Computed values

At the r²SCAN level, interstitial O near the Al₂SiO₅/GaN(0001) interface (depth 4.6 Å in a-Al₂SiO₅ from interface 2 (N-face GaN (0001̄) against Al₂SiO₅), coordinated by 2 Al and 1 O at q = 0, by 2 Al at q = -2) (remark: one site in one model; includes a wider rearrangement of the stack; the defect moves or rebonds away from this site; its depth differs with its charge; the same calculation in HSE06 missed its lab check) shows an effective correlation energy U_eff at charge state -1 of -0.26 eV.
According to HISS, interstitial O near the interface of SiO₂ with the polar 4H-SiC faces, (0001) and (000-1) (0.6 Å into the amorphous SiO2 from interface 2, the C face, (000-1), of 4H-SiC against SiO2, bonded to 1 C + 2 Si at charge +2, bonded to 2 Si at charge -2) (remark: one site in one model; its depth differs with its charge; the same calculation in HSE06 missed its lab check) has an effective correlation energy U_eff at charge state +1 of -1.75 eV.
According to TASK, an O vacancy near the interface of orthorhombic HfO2(100) on amorphous SiO2 (0.7 Å into the orthorhombic HfO2 from interface 1, at a site bonded to 2 Hf) (remark: one site in one model; a lower state of another sort isn't counted; the same calculation in HSE06 missed its lab check) has an effective correlation energy U_eff at charge state +1 of 0.58 eV.
According to HSE, In_Hf point defect close to the interface of amorphous HfO₂ on amorphous InGa₃Zn₂O₈ (interface 1, depth 0.4 Å into a-HfO₂, 6 oxygen neighbors) (remark: one site in one model; involves a charge at which the stack's own anions bond to each other; not converged with the cell's size; this method missed its lab check) has an effective correlation energy U_eff at charge state 0 of -0.94 eV.